Simulation summary

r2SCAN on HSE06 geometries gives Nb on Zr's site next to a vacancy of O in monoclinic ZrO2 (P21/c) (charge -2, spin 1/2, on the O site with 4 Zr at a mean 2.21 Å, about C1 symmetry, nucleus: Zr with 6 O at 2.08 to 2.26 Å, 3.2 Å from the atom with the most spin) (remark: hardly checked against measurements for such a metal; the isotropic part lacks core polarization; in a test radical the isotropic part was over 25% off the all-electron value) a b(⁹¹Zr) (axial hf coupling, A∥ = a + 2b) of 1.45 MHz. DD-PBE0 on HSE06 geometries predicts that a Sr dopant on a Hf site complexed with a Sr dopant on a Hf site in hafnium zirconate (Pc, #7) (polar orthorhombic phase, Hf and Zr in alternate (001) planes, charge -1, spin 1/2, about C1 symmetry, nucleus: Zr with 7 O at 2.03 to 2.38 Å, 2.11 Å from the atom with the most spin) (remark: this charge is never the stable one; the isotropic part lacks core polarization) has a b(⁹¹Zr) (axial hf coupling, A∥ = a + 2b) of 0.78 MHz.